{"compound": "GaAuSr", "space_group": "P6₃/mmc", "method": "r²SCAN", "DOS(E_F) [per eV per atom]": 0.56}
{"compound": "CsAu3S2", "space_group": "P-3m1", "method": "r2SCAN+rVV10", "rate of change of the band gap with pressure [meV/GPa]": -151, "theoretical hydrostatic deformation potential of the gap (dE_g/dlnV) [eV]": 2.64, "theoretical volume deformation potential of the minimum direct band gap [eV]": 4.29, "bulk modulus (K) [GPa]": 17.4}